Simulation summary

PBE gives Rb$_8$SeS$_3$ [Pm$\bar{3}$m] a polycrystalline shear modulus in the Voigt-Reuss-Hill approximation of 7.28 GPa, an E$_{Hill}$ of 18.83 GPa, a maximum zone-centre phonon frequency ω$_{max}$ of the modelled cell of 160.4 cm^-1, a Rb$_2$Se–Rb$_2$S mixing energy (Fm$\bar{3}$m endmembers as reference) of 2.123 meV/atom, a Poisson's ratio from the Hill-averaged bulk and shear moduli of 0.293 and a polycrystalline longitudinal elastic wave velocity v$_l$ of 2.933 km/s.

PET-OMAD-S (machine-learned potential) gives NaLiSrGeS$_4$ [I$\bar{4}$] a polycrystalline shear modulus in the Voigt-Reuss-Hill approximation of 12.88 GPa, an E$_{Hill}$ of 34.82 GPa, a maximum zone-centre phonon frequency ω$_{max}$ of the modelled cell of 405.4 cm^-1, a Poisson's ratio from the Hill-averaged bulk and shear moduli of 0.351, a polycrystalline longitudinal elastic wave velocity v$_l$ of 4.293 km/s and a S-wave velocity of the polycrystalline material of 2.055 km/s.

MACE-MPA-0 (machine-learned potential) predicts that Mg10CdPb [P-62m] has a polycrystalline shear modulus in the Voigt-Reuss-Hill approximation of 14.90 GPa, an E$_{Hill}$ of 39.38 GPa, an elastic stiffness constant C$_{11}$ of 55.20 GPa, an elastic stiffness constant C$_{12}$ of 28.24 GPa, an elastic stiffness constant C$_{13}$ of 25.24 GPa and an elastic stiffness constant C$_{33}$ of 63.36 GPa.

SevenNet-l3i5 (machine-learned potential) gives Be$_2$LaYO$_5$ [Cc] a polycrystalline shear modulus in the Voigt-Reuss-Hill approximation of 68.11 GPa, an E$_{Hill}$ of 175.2 GPa, a Poisson's ratio from the Hill-averaged bulk and shear moduli of 0.286, a polycrystalline longitudinal elastic wave velocity v$_l$ of 6.472 km/s, a S-wave velocity of the polycrystalline material of 3.542 km/s and a θ$_D$^el of 527.5 K.

MACE-MPA-0 (machine-learned potential) gives Ni$_3$In$_2$Bi$_2$ [C2/m] a polycrystalline shear modulus in the Voigt-Reuss-Hill approximation of 26.57 GPa, an E$_{Hill}$ of 69.77 GPa, a Poisson's ratio from the Hill-averaged bulk and shear moduli of 0.313, a polycrystalline longitudinal elastic wave velocity v$_l$ of 3.148 km/s, a S-wave velocity of the polycrystalline material of 1.642 km/s and a θ$_D$^el of 202.1 K.

PET-OMat-S (machine-learned potential) predicts that Fe$_4$CoNi$_3$ [Cmmm] has a polycrystalline shear modulus in the Voigt-Reuss-Hill approximation of 70.08 GPa, an E$_{Hill}$ of 183.5 GPa and a Poisson's ratio from the Hill-averaged bulk and shear moduli of 0.309.

PET-OMat-S (machine-learned potential) predicts that Sr$_2$Zr$_2$Ir$_4$Ga [C2/m] has a polycrystalline shear modulus in the Voigt-Reuss-Hill approximation of 24.87 GPa and an E$_{Hill}$ of 69.12 GPa.

SevenNet-0 (machine-learned potential) predicts that WIr3O8 [R-3] has a polycrystalline shear modulus in the Voigt-Reuss-Hill approximation of 72.34 GPa, an E$_{Hill}$ of 198.8 GPa, an elastic stiffness constant C$_{11}$ of 353.1 GPa, an elastic stiffness constant C$_{12}$ of 191.8 GPa, an elastic stiffness constant C$_{13}$ of 236.6 GPa and an elastic stiffness constant C$_{33}$ of 329.4 GPa.

PBE+D3(BJ) predicts that SiGeCO2 [C2221] has a polycrystalline shear modulus in the Voigt-Reuss-Hill approximation of 56.31 GPa, an E$_{Hill}$ of 132.7 GPa, a maximum zone-centre phonon frequency ω$_{max}$ of the modelled cell of 896.5 cm^-1, a Ge$_2$CO$_2$–Si$_2$CO$_2$ mixing energy (I$\bar{4}$m2 endmembers as reference) of -9.991 meV/atom and a Poisson's ratio from the Hill-averaged bulk and shear moduli of 0.178.

MEAM (force field) gives MnFe$_6$ [C2/m] a polycrystalline shear modulus in the Voigt-Reuss-Hill approximation of 42.91 GPa, an E$_{Hill}$ of 118.5 GPa, a Poisson's ratio from the Hill-averaged bulk and shear moduli of 0.380, a polycrystalline longitudinal elastic wave velocity v$_l$ of 5.338 km/s, a S-wave velocity of the polycrystalline material of 2.345 km/s and a θ$_D$^el of 345.7 K.

PET-OMAD-S (machine-learned potential) predicts that Li$_3$NbTe$_3$S [R3m] has a polycrystalline shear modulus in the Voigt-Reuss-Hill approximation of 4.49 GPa, an E$_{Hill}$ of 11.55 GPa, a maximum zone-centre phonon frequency ω$_{max}$ of the modelled cell of 454.0 cm^-1, a Li$_3$NbS$_4$–Li$_3$NbTe$_4$ mixing energy (P$\bar{4}$3m endmembers as reference) of -13.08 meV/atom, a Poisson's ratio from the Hill-averaged bulk and shear moduli of 0.286 and a polycrystalline longitudinal elastic wave velocity v$_l$ of 2.081 km/s.

SevenNet-l3i5+D3(BJ) (machine-learned potential) gives In$_3$PAs$_2$ [C2] a polycrystalline shear modulus in the Voigt-Reuss-Hill approximation of 25.13 GPa, an E$_{Hill}$ of 65.76 GPa, a Poisson's ratio from the Hill-averaged bulk and shear moduli of 0.308, a H$_V$ (empirical estimate) of 3.794 GPa, a polycrystalline longitudinal elastic wave velocity v$_l$ of 4.149 km/s and a S-wave velocity of the polycrystalline material of 2.184 km/s.